According to GGA-PBE, tetragonal BaCuGaP2 (I-4m2) (strained +1.12% in shear between [100] and [001]) has a strain-induced change in total energy of -0.022 meV atom⁻¹ and a shear stress component of 0.052 GPa.
According to EAM (force field), Ta3W2Pt5 (P4/mmm) (-2.25% biaxial strain in the (001) plane, other dimensions held) (remark: doubtful: it relaxed to a cell whose proportions differ from the given one's by over 8%) has a strain-induced change in total energy of 22.23 meV atom⁻¹ and a mean biaxial stress (tension positive) of -10.35 GPa.
According to MACE-MPA-0 (machine-learned potential), orthorhombic NiPt3Pd2Au2 (Fmm2) (+2.25% equibiaxial strain in (010)) has a strain-induced change in total energy of 13.81 meV atom⁻¹ and a mean biaxial stress (tension positive) of 5.795 GPa.
According to PET-MAD-S 1.6 (machine-learned potential), cubic perovskite SrNbO3 (+1% equibiaxial strain in (001)) has a strain-induced change in total energy of 3.213 meV atom⁻¹ and a mean biaxial stress (tension positive) of 3.830 GPa.
According to GGA-PBEsol, tetragonal CuInSn2P4 (I-4) (strained +1.2% in shear between [100] and [001]) has a strain-induced change in total energy of 0.516 meV atom⁻¹ and a shear stress component of 0.600 GPa.
At the GGA-PBE level, ilmenite-type ZnSiO3 (uniaxially strained by +1.5% along [1-100]) shows a strain-induced change in total energy of 1.853 meV atom⁻¹ and an axial stress under uniaxial loading (tensile positive) of 4.214 GPa.
At the SevenNet-0 (machine-learned potential) level, rhombohedral RuCo2Ni2Si10 (R-3m) (-2% equibiaxial strain in (0001)) shows a strain-induced change in total energy of 4.277 meV atom⁻¹ and a mean biaxial stress (tension positive) of -2.607 GPa.
At the GFN1-xTB (tight binding) level, rhombohedral ordered Sn0.25Si0.75 (R3m) (+4.5% equibiaxial strain in (0001)) shows a strain-induced change in total energy of 38.10 meV atom⁻¹ and a mean biaxial stress (tension positive) of 5.054 GPa.
According to PET-OMat-S (machine-learned potential), orthorhombic Pd5Al3 (Pbam) (+3% biaxial strain parallel to (010), zero out-of-plane strain) has a strain-induced change in total energy of 25.20 meV atom⁻¹ and a mean biaxial stress (tension positive) of 8.443 GPa.
At the GGA-PBE level, cubic Sr2ZrTiO6 (Fm-3m) (uniaxially strained by -1% along [001]) shows a strain-induced change in total energy of 1.252 meV atom⁻¹ and an axial stress under uniaxial loading (tensile positive) of -2.888 GPa.
At the PET-MAD-S 1.6 (machine-learned potential) level, YTlOSe (Pmm2) (+0.8% biaxial strain in the (010) plane) (remark: doubtful: it relaxed to a cell whose proportions differ from the given one's by over 8%) shows a strain-induced change in total energy of 0.917 meV atom⁻¹ and a mean biaxial stress (tension positive) of 0.529 GPa.
According to SevenNet-0 (machine-learned potential), tetragonal ordered In0.5Al0.5P (P-4m2) (uniaxially strained by +1% along [001], zero transverse strain) has a strain-induced change in total energy of 0.744 meV atom⁻¹ and an axial stress under uniaxial loading (tensile positive) of 1.004 GPa.
At the GGA-PBEsol level, monoclinic NaOH (uniaxially strained by +3% along [010]) shows a strain-induced change in total energy of 2.259 meV atom⁻¹ and an axial stress under uniaxial loading (tensile positive) of 2.328 GPa.
According to PET-OMAD-S (machine-learned potential), trigonal Tl9Sb2AsS9 (P3m1) (+1% equibiaxial strain in (11-20)) has a strain-induced change in total energy of 0.639 meV atom⁻¹ and a mean biaxial stress (tension positive) of 0.371 GPa.
At the PET-MAD-S 1.6 (machine-learned potential) level, hexagonal Zr3Al3C5 (P6_3/mmc) (+2% equibiaxial strain in (0001)) shows a strain-induced change in total energy of 13.61 meV atom⁻¹ and a mean biaxial stress (tension positive) of 8.671 GPa.
According to GGA-PBEsol, InGaO3 (R3c) (+3% biaxial strain in the (0001) plane, other dimensions held) has a strain-induced change in total energy of 26.70 meV atom⁻¹ and a mean biaxial stress (tension positive) of 12.46 GPa.